formula & case & functional & remark & result \\
\hline
amorphous InGaZnO4 with 6.9 OH per nm² & reaction O-H* + O-SiHCl2* → (O)2SiHCl* + HCl (later ligand exchange; following O-H* + SiHCl3 → O-SiHCl2* + HCl; the grafted Si is bonded to one O of the surface), 1.16 nm² cell & HSE06-D3(BJ)//r2SCAN+rVV10 & r2SCAN+rVV10 missed its lab check on barriers; may be largely strain; one patch of a glass that a learned potential made; the saddle covers only part of the step & activation energy 0.62 eV; energy barrier of the reverse surface reaction, from adsorbed products 0.85 eV \\
β-Si3N4(0001) with 6.0 OH and 6.0 NH per nm² & reaction BuSH → SBu* + H* (by S-H scission, opening one of the surface's Si-N bonds; BuSH = butanethiol), 1.50 nm² cell & HSE06-D3(BJ)//r2SCAN+rVV10 & r2SCAN+rVV10 missed its lab check on barriers; a higher saddle may lie on the way; a lower path may exist; the slab has a lower form & energy barrier with respect to the adsorbed state 2.47 eV; transition-state energy referenced to the reactants at infinite separation 1.82 eV \\
SiO2(101) surface (α-cristobalite) bearing 4.9 OH/nm² as single silanols & reaction O-WF5* + AlEt3 → O-WEtF4* + AlEt2F (ligand swap with a co-reactant; following O-H* + WF6 → O-WF5* + HF; the grafted W is bonded to one O of the surface), surface supercell of 1.63 nm² & RPBE//r2SCAN+rVV10 & not checked against measurements; the saddle covers only part of the step & activation energy with respect to the adsorbed reactant 1.02 eV; apparent barrier referenced to separated reactants 0.99 eV; energy barrier of the reverse surface reaction, from adsorbed products 1.15 eV; maximum uphill energy along the full pathway through desorption, from any state to any later one 1.02 eV \\
Si(100)-(2×1), with one F on each dimer atom & etch step (*Ge)2SiF2 + HF(g) → (*Ge)SiF3 + *GeH (HF breaking the Si-Ge back bond; once the site has reacted with 1 F2; Ge in place of two of the site's Si neighbours), 1.18 nm² cell & rev-vdW-DF2//r2SCAN+rVV10 & r2SCAN+rVV10 missed its lab check on barriers & reaction barrier with respect to the adsorbed reactant 1.27 eV; energy of the TS referenced to the separated reactants 1.00 eV; reverse barrier 1.96 eV; effective barrier, defined as the largest rise from any state to a later state 1.27 eV \\
bare NiSi(010), in the setting Pnma, whose b is the shortest axis & reaction HfCl4 → HfCl3* + Cl* (with further changes of bonds), 1.13 nm² cell & RPBE//r2SCAN+rVV10 & r2SCAN+rVV10 missed its lab check on barriers; includes a rearrangement of the surface; the slab has a lower form & energy barrier with respect to the adsorbed state 0.13 eV \\
H-terminated Si(001)-(2×1) except at the reaction site & reaction Br* + H* → HBr(g) (recombinative desorption) at the two atoms of one dimer (Si-Br and Ge-H), surface supercell of 2.36 nm² & HSE06-D3(BJ)//r2SCAN+rVV10 & r2SCAN+rVV10 missed its lab check on barriers; no saddle was found & activation energy 2.78 eV \\
Cl-terminated Ge(001)-(2×1) except at the reaction site & reaction Ge2H6(g) → GeH3* + GeH3* (dissociative adsorption) at the two atoms of one dimer (bare Ge and bare Ge), surface supercell of 2.56 nm² & rev-vdW-DF2//r2SCAN+rVV10 & r2SCAN+rVV10 missed its lab check on barriers; a lower path may exist & activation energy with respect to the adsorbed reactant 1.03 eV; apparent barrier referenced to separated reactants 0.25 eV; reverse barrier 2.07 eV \\
Mo(110)-(2×1)-O surface (0.5 ML, threefold hollow sites) & reaction WF6 → WF5* + F* (dissociative adsorption), surface supercell of 1.12 nm² & rev-vdW-DF2//r2SCAN+rVV10 & r2SCAN+rVV10 missed its lab check on barriers; a structure isn't fully relaxed & activation energy with respect to the adsorbed reactant 0.10 eV; apparent barrier referenced to separated reactants -0.31 eV; energetic span of the reaction path (largest rise from any state to a later one) 0.10 eV \\